First-principles data

At the PBE level, the (110) surface plane of cubic NiO (space group Fm-3m) (7.4 Å film) (remark: not the ground state; doubtful) shows an average nearest-neighbour interatomic distance of 2.021 Å, a slab thickness between the outermost nuclei of 5.827 Å and a shortest interatomic contact of 1.949 Å.
At the PBEsol level, the (100) surface of In3P2Sb (space group I-4m2) (6.5 Å film) shows an average nearest-neighbour interatomic distance of 2.594 Å, a slab thickness between the outermost nuclei of 5.181 Å and a shortest interatomic contact of 2.541 Å.